DFT results

Calculations on the diamond cubic Si (001) surface (20.4 Å film, hydrogen-capped) with DFT-PBEsol yield an electron affinity of 4.1 eV.